Computed values

Compound	Symmetry	Case	Method	Mean atomic volume [A^3/atom]
LaYSbP	R3m	-	PET-OMAD-S (machine-learned potential)	28
C4Cl6	R-3m, #166	under an applied pressure of 4.5 GPa	r2SCAN+D4	18